Computed values

Task: estimate the GFN1-xTB (tight binding) result for Ti₄C₃O (Cmmm).
Answer: average volume per atom 10 Å³ per atom

Q: What does r²SCAN give for Fe₂CoSi (F4̄3m) (cell parameters taken from Fe₂CoGe)?
A: The DOS within ~0.2 eV of E_F is 0.653 states/eV per atom, the average Fermi velocity is 3.739 10⁵ m/s, the spin polarization ratio near the Fermi energy is -36.36 % and the largest local magnetic moment (spin contribution) is 2.873 μB.

Q: What does PBEsol give for Mg2CdZnSe4 (Cm) (remark: without LO-TO splitting)?
A: The top zone-centre optical mode is 301 1/cm.

Q: What does LDA give for In₃AlSb₂As₂ (R3m) ((0001)-plane biaxial strain: -2.4%)?
A: The computed E_g is 0.0 eV.

Q: What does optB88-vdW give for MgPb3Sn2S6 (P3m1) (on the lattice of MgPb3Sn2Se6)?
A: The computed E_g is 1.0 eV.

Task: estimate the MACE-MPA-0 (machine-learned potential) result for Ta₂NbWC₂ (P3m1).
Answer: K_0 247 GPa

Q: What does AFQMC give for SnSeS (P2/m)?
A: The crystal binding energy relative to isolated atoms is 3.471 eV/atom.

Q: What does PBEsol give for Rb₂NbSeCl₅ (I4mm)?
A: The relative permittivity ε_r (electronic contribution, averaged over directions) is 3.786 and the mean long-wavelength refractive index is 1.946.

Q: What does SevenNet-0 (machine-learned potential) give for MgTi₂W (P4/mmm) (remark: doubtful: it relaxed to a cell whose proportions differ from the given one's by over 8%; without LO-TO splitting)?
A: The top zone-centre optical mode is 221 1/cm.

Task: estimate the PBEsol result for Al₄P₂AsSb (R3m) ((0001)-plane biaxial strain: +1.5%).
Answer: minimum optical phonon frequency ω_min at the Γ point (imaginary modes negative) 49.86 1/cm, average κ_L at 300 K 23.14 W m-1 K-1, lattice contribution to the thermal conductivity normal to the c axis at 300 K 29.47 W m-1 K-1 and average lattice thermal conductivity of the isotopically pure crystal at 300 K 23.30 W m-1 K-1

Q: What does RS-DDH give for zircon-type HfSiO₄ ((100)-plane biaxial strain: +2%)?
A: The computed lowest direct bandgap is 8.324 eV.

Task: estimate the HSE06 result for Pt₂CuLi (Pmmm) (cell parameters taken from Pt₂CuZn).
Answer: computed E_g 0.0 eV

Q: What does HSE06 give for BaSrMgMoO₆ (F4̄3m)?
A: The ΔE_f is -2.7 eV/atom.

Task: estimate the r²SCAN result for Cu4Hg2SiGeS8 (Pm) (-0.5% uniaxial strain along [100]).
Answer: ΔE vs. the undeformed cell 0.190 meV atom⁻¹ and uniaxial normal stress (compression negative) -0.617 GPa

Task: estimate the PBEsol result for YFe₂GeSi (I4mm) ((001)-plane biaxial strain: +1.5%).
Answer: (001) out-of-plane strain -1.514 %

Task: estimate the PBEsol result for Zr₂Co₂FeNi (C2/m).
Answer: total magnetic moment per atom 0.4 μB/atom

Q: What does r²SCAN give for La₆Sb₃Se₂S (C2/m) (uniaxially strained by -3% along [010])?
A: The DOS within ~0.4 eV of E_F is 0.434 states/eV per atom, the ΔE vs. the undeformed cell is 14.97 meV atom⁻¹ and the uniaxial normal stress (compression negative) is -5.380 GPa.

Task: estimate the PBEsol result for InGa₂PAs₂ (P3m1).
Answer: ΔE_f -0.3 eV/atom

Task: estimate the PET-OMat-S (machine-learned potential) result for Ba₃Mg₂Cu₂As₄ (P3̄m1).
Answer: ΔE_f -0.8 eV/atom

Task: estimate the r²SCAN result for RbLi₂SbBr₆ (R3̄) (remark: without LO-TO splitting).
Answer: top zone-centre optical mode 261 1/cm

Task: estimate the PBEsol result for NaIn₃P₂Se₂ (P4̄m2) (remark: without LO-TO splitting).
Answer: top zone-centre optical mode 322 1/cm

Task: estimate the TASK result for YScCu₂O₂S₂ (P4mm).
Answer: computed E_g 2.1 eV

Task: estimate the r²SCAN result for InB₄PAs₄ (I4̄).
Answer: relative permittivity ε_r (electronic contribution, averaged over directions) 11.09 and mean long-wavelength refractive index 3.330

Task: estimate the SevenNet-0 (machine-learned potential) result for LiCu₂AsS₄ (I4̄2m).
Answer: second-order elastic constant C44 18.45 GPa, Poisson's ratio (Voigt–Reuss–Hill average) 0.371, polycrystalline longitudinal sound velocity 4.258 km/s, aggregate shear-wave velocity V_S 1.927 km/s and Debye temperature from elastic constants 241.2 K

Task: estimate the MACE-MPA-0 (machine-learned potential) result for Sc2Ag2AlGa (Amm2).
Answer: maximum zone-centre phonon frequency ω_max of the modelled cell 296.4 1/cm

Q: What does HSE06 give for CoMn₇ (Fm3̄m) (remark: doubtful)?
A: The K_0 is 47 GPa.

Task: estimate the optPBE-vdW result for Ga₃AlP₂Sb₂ (P3m1) (uniaxially strained by +2% along [112̄0]).
Answer: DOS within ~0.2 eV of E_F 0.060 states/eV per atom, ΔE vs. the undeformed cell 2.521 meV atom⁻¹ and uniaxial normal stress (compression negative) 1.595 GPa

Q: What does PET-MAD-S 1.6 (machine-learned potential) give for α-Sn ((001)-plane biaxial strain: +3%)?
A: The ΔE vs. the undeformed cell is 10.04 meV atom⁻¹ and the average in-plane normal stress (+ tensile, − compressive) is 1.518 GPa.

Q: What does PBEsol give for HfPb2GeO8 (Pmmm)?
A: The ΔE_f is -1.7 eV/atom.

Q: What does vdW-DF2 give for Mg₂LaYSc₂Pt₄ (C222)?
A: The ΔE_f is -1.1 eV/atom.

Q: What does r2SCAN+D3(BJ) give for γ-InSe (R3m) (+3.38% shear strain between [1-100] and [11-20])?
A: The ΔE vs. the undeformed cell is 2.518 meV atom⁻¹ and the shear stress is 0.809 GPa.

Q: What does PBEsol give for TlLiMg₃O₄ (Cm)?
A: The ΔE_f is -2.1 eV/atom.